Within MACE-MPA-0 (machine-learned potential), BaAl2ZrO6 (P4/mmm) is found to have a heat of formation of -2.96 eV atom⁻¹.

Within LDA, TaWCSi (R3m) is found to have a heat of formation of -0.21 eV atom⁻¹.